Computed values

When a W-for-Hf substitution (W_Hf) in ferroelectric orthorhombic HfO2 (overall spin moment 2 μB when the defect charge is 0, 3 μB when it is -1) is calculated with HISS + one-dimensional multiphonon theory with HSE06 coupling (remark: a lower electronic state was found; such values missed their lab check badly, and real capture can be far faster), the electron capture cross section by direct multiphonon emission at 300 K for the defect in charge state 0 is 4.6e-15 cm².

We ran DD-r2SCAN + one-dimensional multiphonon theory with HSE06 coupling on the complex formed by a C interstitial and the O interstitial (C_i–O_i) in 4H-SiC (total spin moment of 0 μB in the 0 charge state and 1 μB in the -1 charge state, with a metastable structure in the 0 charge state) (remark: such values missed their lab check badly, and real capture can be far faster) and found that its electron capture cross section by direct multiphonon emission at 300 K for the defect in charge state 0 is 5.5e-19 cm².